According to HSE06 on r²SCAN geometries, an In atom (bonded to 5 O; 3.17 Å from the defect) at interstitial H (charge -1; as a hydroxyl; nearest metals In at 2.5 Å, In at 2.7 Å, In at 2.9 Å, In at 2.9 Å and In at 3.1 Å) in am-In2O3 (remark: such values missed their lab check, which had only other elements; a learned potential made the glass; the structure isn't a minimum in HSE06; it may ionize in a larger cell; metals trap two of the electrons, and in HSE06 such forms are almost never as stable as charge +1) has a quadrupole coupling C_Q of ¹¹⁵In of -109 MHz.
According to r2SCAN, polar orthorhombic (Pca21) Hf0.5Zr0.5O2 with Y on 9.38% of the cation sites and V on 9.38% of the cation sites (stress-free, one quasi-random Hf13Zr13Y3V3O64 cell, uniform polarization reversal with the polar and spacer layers swapping roles) (remark: the same calculation in r2SCAN+rVV10 missed its lab check; the polar phase is strongly distorted; real films switch at far lower fields) has an intrinsic coercive field from the path's steepest slope (forward) of 5.8 MV/cm and an intrinsic coercive field from the path's steepest slope (backward) of 5.7 MV/cm.
According to optB88-vdW//rev-vdW-DF2, an adlayer of acac on Al/Ru-terminated RuAl(110) (1.77 nm² cell, acac: acetylacetonate) (remark: not checked against measurements; the surface itself rearranges; a forced packing, past saturation) has a mean formation energy per adsorbate (4.5 per nm², against CH4(g), H2O(g) and H2(g)) of 4.82 eV.
At the optB86b-vdW level, a bilayer of GaSe-type Ga2SeTe (Te-Ga-Ga-Se from the bottom) on ZrSe2 sliding from AbC AccA to AbC BaaB stacking (site letters run upward, cations lowercase and anions uppercase, layers constrained to equal in-plane lattice constants) (remark: not checked against measurements) shows a lattice constant of 3.848 Å.
According to r²SCAN+rVV10, the reaction Ga(CH3)2* → GaCH3* + CH3* (decomposition of an adsorbed fragment; the group's CH3 moves to a surface Ga atom that is bonded to its site, and its Ga atom bonds to a surface Ga atom that is bonded to its site) at two bonded surface atoms (Ga-CH3 and P-Ga(CH3)2) on otherwise clean GaP(110) (cell area 1.25 nm²) has a zero-point correction to the activation barrier of -0.01 eV and a zero-point correction to the reaction energy of 0.01 eV.
At the rev-vdW-DF2 level, the reaction Si2H6* → SiH3SiH2* + H* on Mo(321) precovered with 7.2 Cl per nm² (1.11 nm² cell) (remark: this method missed its lab check on clean surfaces' barriers; the layer rearranges into a higher form than its reference, and a lower one may exist; an adsorbed state may be short-lived; it may split as it lands) shows an activation barrier from the adsorbed reactant of 0.13 eV.
At the HSE06 at r²SCAN's lattice level, the (Al_Ga + O_i) complex in β-gallium sesquioxide in C2/m (defect charge 0, Ga site with CN = 6 and O site with CN = 3, C1 point symmetry) shows a bond length O-O (at the defect, 80-site cell, one k-point) of 1.424 Å and a mean distance from Al to 4 O neighbours (for the defect's Al, 80-site cell, one k-point) of 1.882 Å.
According to PBEsol on r²SCAN+rVV10 geometries, a short-circuited CoSi2(001)/Hf0.5Zr0.5O2(001)/CoSi2(001) capacitor with a ferroelectric Pca2_1 film and Si-terminated electrodes (8 cation planes thick, ordered alloy, fluorite-type CoSi2 strained to fit the film, abrupt single-domain model, polarization counted from cubic fluorite, with 1/2 N added for each outermost cation at its top interface, polarized away from the top interface) (remark: not checked against measurements; the electrode is strained by up to 5.1%) has a shift of the top interface's electron barrier from the stoichiometric interface's of -0.29 eV.
At the rev-vdW-DF2 level, dissociation of adsorbed SiH2I2 into SiH2I* and I* on Si-terminated Mo5Si3(110) (remark: not checked against measurements) shows a reaction energy (each species adsorbed separately) of -0.87 eV.
According to PBEsol on HSE06 geometries, the (Ge_Si + Zr_Si) complex in quartz (silicon(IV) oxide) in P3221 (charge -1, spin 1/2, about C1 symmetry, nucleus: O with 1 Si at 1.59 Å and 1 Ge at 1.83 Å, 1.83 Å from the atom with the most spin) (remark: a lower, rearranged state exists) has an isotropic ¹⁷O hyperfine coupling a of -132 MHz, an axial ¹⁷O hyperfine coupling b (A∥ = a + 2b) of -20.0 MHz, a quadrupole coupling eQVzz/h of ¹⁷O of -4.44 MHz and a net spin on the atom (in its Voronoi cell) of 0.134 electrons.
At the DD-PBE0 on HSE06 geometries level, the (As_Si + Ti_Si) complex in 4H-carborundum (4H polytype, charge 0, spin 1/2, on the hexagonal site of Si and the quasi-cubic site of Si, about Cs symmetry, nucleus: Si with 4 C at 1.84 to 1.91 Å, 3.0 Å from the atom with the most spin) (remark: the isotropic part lacks core polarization) shows an isotropic ²⁹Si hyperfine coupling a of -49.0 MHz and an axial ²⁹Si hyperfine coupling b (A∥ = a + 2b) of -1.38 MHz.
According to r²SCAN+rVV10//rev-vdW-DF2, the reaction SiCl4* → SiCl3* + Cl* on Si-terminated NiSi2(111) precovered with 5.2 CH2CHCH2 per nm² (1.15 nm² cell) (remark: the same calculation in rev-vdW-DF2 missed its lab check on clean surfaces' barriers; the surface itself rearranges; the layer has a lower arrangement that the search missed; the search may have missed a lower arrangement of the layer; the barrier may be too low, as DFT didn't follow the whole path) has an activation barrier from the adsorbed reactant of 2.53 eV.
At the PBEsol ΔSCF on HSE06 geometries level, an O atom (bonded to 2 Si at 1.62 to 1.66 Å with an angle of 135°; 3.5 Å from the defect's centre; 0.5 Å into the amorphous SiO2 from the interface) at a Si dangling bond (backed by three Si, a centre of the Pb family) (charge -1; 0.7 Å into the Si from the interface) in a stack of SiO2/Si(111) stack (remark: atoms' shifts narrowly missed their lab check; one small model of the interface) shows a core-level O 1s binding-energy shift (relative to the same atom without the defect) of -0.42 eV, an initial-state part of the O 1s shift (relative to the same atom without the defect) of -0.39 eV and a final-state (screening) part of the O 1s shift (relative to the same atom without the defect) of -0.03 eV.
At the r²SCAN+rVV10 level, the reaction N-H* + LaCp3 → N-La(C5H5)2* + CpH (first ligand exchange) on β-Si3N4(0001) with 6.0 NH2 and 6.0 NH per nm² (1.50 nm² cell) shows a change in the cell's outward dipole (after the step, with any gaseous product gone, from the surface before the step) of -0.68 e Å.
According to r²SCAN on HSE06 geometries, the (Ga_As + S_As) complex in GaAs (gallium monoarsenide) (charge 0, spin 1/2, about C1 symmetry, nucleus: Ga with 1 Ga at 2.43 Å and 3 As at 2.46 to 2.51 Å, 2.43 Å from the atom with the most spin) (remark: sensitive to the k-mesh; the isotropic part lacks core polarization; in a test radical the isotropic part was over 25% off the all-electron value) has an isotropic ⁶⁹Ga hyperfine coupling a of 164 MHz and an axial ⁶⁹Ga hyperfine coupling b (A∥ = a + 2b) of 19.7 MHz.
At the rev-vdW-DF2 level, the band of the symmetric C-H stretch of CH2 bonded to C and three Ru (one mode per cell) at the reacting site before the step ZnEt* → Zn* + Et* (earlier: ZnEt2 dissociates at its bond to Et) on bare Ru(0001) (1.0 nm² cell) (remark: such values missed their lab check in r2SCAN+rVV10) shows a harmonic wavenumber of 2304 cm-1.
According to r2SCAN, Be_i diffusion in TaN (tantalum(III) nitride) in P-62m has a Bader charge of Be (at the transition state) of 1.12 e, a magnetic moment of Be (at the transition state) of 0 μB, a relaxation volume (at the transition state) of 8.3 Å³, a shortest Be-N distance (at the transition state) of 1.60 Å and a shortest Be-Ta distance (at the transition state) of 2.06 Å.
According to r2SCAN, an O atom (bonded to 3 In and 1 Zn; 3.33 Å from the defect) at an O vacancy holding one H (charge -1; as H on metal; the missing O was bonded to 1 In, 1 Ga and 2 Zn; nearest metals Ga at 1.8 Å, Zn at 1.8 Å, In at 2.4 Å, Zn at 2.4 Å and Ga at 2.6 Å) in amorphous phase of In-Ga-Zn-O with 3:2:1 cation stoichiometry (remark: not checked against measurements; a learned potential made the glass; it may ionize in a larger cell; metals trap two of the electrons, and in HSE06 such forms are almost never as stable as charge +1; without the cell's charged background, about 0.2 eV higher per unit of positive charge; with the core hole its sign may differ) has an initial-state O 1s binding-energy shift (relative to its element's mean in the defect-free film) of -0.29 eV and an initial-state O 1s binding-energy shift (relative to the same atom without the defect) of 0.00 eV.
According to r²SCAN+rVV10, Ruddlesden-Popper Sr4Ti3O10 with 2 Zr for Ti in 2 formula units (lowest arrangement found, stress-free, space group P21/c, the ideal Ruddlesden-Popper cell's axes a ≤ b) (remark: this method missed its lab check; the Ruddlesden-Popper cell can't hold tilts that may lower it) has a soft-mode frequency along a of 71 cm-1, a soft-mode frequency along b of 71 cm-1, a soft-mode frequency along c of 188 cm-1, a soft-mode share of the ionic permittivity along a of 0.39, a soft-mode share of the ionic permittivity along b of 0.39 and a soft-mode share of the ionic permittivity along c of 0.13.
At the TASK level, an O vacancy near the interface of monoclinic HfO2(001) on amorphous SiO2 (0.6 Å into the amorphous SiO2 from interface 1) (remark: one site in one model; one charge is only metastable; the same calculation in HSE06 missed its lab check) shows a transition level above valence band of monoclinic HfO2 (-1/-2) of 5.88 eV.
According to r²SCAN+rVV10//rev-vdW-DF2, CHCHCHCC adsorbed on η2-CuAl(001) terminated by Al and Cu (axes b < c < a) (remark: the same calculation in rev-vdW-DF2 missed its lab check; the surface itself rearranges) has a formation energy (against CH4(g) and H2(g)) of 7.87 eV.
At the HSE06 level, a Ge dangling bond (backed by three O) with added H near the interface of GeO2 on Ge(110) (2.0 Å into the amorphous GeO2 from interface 2) (remark: one site in one model; a lower structure may be missing; not checked against measurements) shows a passivation reaction energy (negative if exothermic) exchanging atoms with H2 molecules (Fermi level at mid-gap of Ge) of -1.16 eV.
According to HISS, the (S_Ge + v_Ge) complex in Ge (germanium) (total magnetic moment 0 μB for q = 0 and 1 μB for q = -1) (remark: the spin is unsure; such values missed their lab check) has an emission width at 0 K (electron capture at charge 0) of 0.09 eV and an emission width at 0 K (hole capture at charge -1) of 0.06 eV.
According to HSE06 on r²SCAN geometries, the nearest metal to an H on metal at interstitial H (charge -1) in amorphous oxide of Ga and Zn in the atomic ratio 2:1 (remark: such values missed their lab check; a learned potential made the glass; some sites include a lasting rearrangement of the glass; most sites probably have a lower form) has a size of the quadrupole coupling C_Q of ⁶⁷Zn (mean over 8 sites where that is Zn) of 22.7 MHz, a size of the quadrupole coupling C_Q of ⁶⁷Zn (lowest of 8 sites where that is Zn) of 12.3 MHz, a size of the quadrupole coupling C_Q of ⁶⁷Zn (highest of 8 sites where that is Zn) of 57.8 MHz, a scatter (1σ) of the size of the quadrupole coupling C_Q of ⁶⁷Zn (over 8 sites where that is Zn) of 15.0 MHz, a size of the quadrupole coupling C_Q of ⁷¹Ga (mean over 24 sites where that is Ga) of 21.6 MHz and a size of the quadrupole coupling C_Q of ⁷¹Ga (lowest of 24 sites where that is Ga) of 10.1 MHz.
At the rev-vdW-DF2//r²SCAN+rVV10 level, adsorption structure of SiH3 on bare, non-hydroxylated m-HfO2(-111) (not dissociated, surface concentration 0.76E14 cm-2) (remark: not checked against measurements) shows an adsorption energy (negative if bound) of -1.39 eV.
According to r²SCAN ΔSCF on r²SCAN+rVV10 geometries, a Si atom (in Cl4Si2; bonded to 3 Cl and Si) of the adsorbed product of the step O-H* + O-Si(SiCl3)Cl2* → (O)2Si(SiCl3)Cl* + HCl (earlier: Si2Cl6 binds at O-H and loses Cl as HCl; SiCl3 = trichlorosilyl) on Si(100)-(2×1), with one OH and one H on each dimer, and every OH on the same side of the row (coverage 0.85 per nm²) (remark: not checked against measurements; the surface is metastable, as it has a lower form; the product may have lower forms) has a core-level Si 2p3/2 binding-energy shift (relative to Si bonded to 3 Cl and Si in gaseous Si2Cl6) of -1.78 eV, an initial-state part of the Si 2p3/2 shift (relative to Si bonded to 3 Cl and Si in gaseous Si2Cl6) of -0.78 eV and a final-state (screening) part of the Si 2p3/2 shift (relative to Si bonded to 3 Cl and Si in gaseous Si2Cl6) of -1.00 eV.
According to r²SCAN on HSE06 geometries, the (N_O + Si_Zr) complex in baddeleyite (zirconium(IV) oxide) (charge +2, spin 1/2, on the O site with 3 Zr at a mean 2.09 Å, about C1 symmetry, nucleus: O with 1 N at 1.36 Å and 2 Zr at 2.08 to 2.20 Å, 1.36 Å from the atom with the most spin) (remark: in a test radical the isotropic part was over 25% off the all-electron value) has an isotropic ¹⁷O hyperfine coupling a of -29.4 MHz and an axial ¹⁷O hyperfine coupling b (A∥ = a + 2b) of -30.2 MHz.
According to r²SCAN on r²SCAN+rVV10 geometries, reacted AlEt3 (split into C4H11AlO (with OH from the slab, with no bond to the surface) and C2H5 (on Si)) on Si0.5Ge0.5(100) with all dimers as OH–Si–Ge–H, alternating in orientation along the row (adsorbate coverage of 0.82 per nm²) (remark: one random arrangement of the alloy; other products may be lower) has a shift of the vacuum level by the adsorbate (relative to the adsorbate-free surface) of -0.13 eV.
At the ωB97M-V/SMD//B3LYP-D4 level, the aqueous cleavage of the Zr-O bond of Zr(OSiH3)2(OH)-OSiH3 (a cluster model of a silicate of Zr) by F⁻ (3 further explicit waters, etchant at 1 mol/L, a path on which the metal first binds the new group) (remark: this method missed its lab check; includes the metal's uptake of water; the metal may hold too few waters; forms with a further bridge, which can be much lower, were left out) shows a Gibbs energy of the reactant complex relative to the separated reactants (25 °C) of -21.7 kJ/mol, a Gibbs energy of the first transition state relative to the separated reactants (Zr-F forms, 25 °C) of 7.4 kJ/mol, a Gibbs energy of the first intermediate relative to the separated reactants (with the bond whole and a new group other than water on the metal, 25 °C) of -56.4 kJ/mol, a Gibbs energy of the second transition state relative to the separated reactants (2 H transfers, 25 °C) of -15.2 kJ/mol, a Gibbs energy of the second intermediate relative to the separated reactants (with the bond whole and a new group other than water on the metal, 25 °C) of -27.3 kJ/mol and a Gibbs energy of the third transition state relative to the separated reactants (Zr-O breaks, 25 °C) of -3.0 kJ/mol.
At the r²SCAN+rVV10 level, polar orthorhombic (Pca21) Hf0.5Zr0.5O2 with La on 6.25% of the cation sites and Ta on 6.25% of the cation sites ((001) film at +2% biaxial strain, one quasi-random Hf14Zr14La2Ta2O64 cell) shows an effective coordination number of La of 6.8, a mean bond length of La of 2.394 Å, an effective coordination number of Hf of 6.4, a mean bond length of Hf of 2.137 Å, an effective coordination number of Zr of 6.6 and a mean bond length of Zr of 2.158 Å.
At the DD-PBE0 on HSE06 geometries level, Zn on La's site in hexagonal La2O3 in P-3m1 (charge -2, spin 1/2, about Cs symmetry) (remark: this charge is never the stable one) shows a net spin on all the La atoms of 0.15 electrons, a net spin on all the O atoms of 0.37 electrons and a net spin on all the Zn atoms of 0.47 electrons.
At the binary-encounter-Bethe (BEB) theory on Hartree-Fock orbitals with an ωB97M-V threshold level, gaseous Si(OMe)3(OEt) (name: ethoxytrimethoxysilane) (remark: this method missed its lab check) shows a peak total electron-impact ionization cross section of 21.3 Å².